## Ti₂Ni₄P₃ (P6̄2m)
r2SCAN+rVV10 results
formation energy: -0.9 eV/atom

## SrCa₂In₂N₄ (P2₁/m)
DFT-r2SCAN results
formation energy: -0.7 eV/atom

## Y₂IrO₅ (P4̄m2)
DFT-r2SCAN results
formation energy: -2.7 eV/atom

## LiMgSc₅V₂N₈ (P3m1)
DFT-r2SCAN results
formation energy: -1.6 eV/atom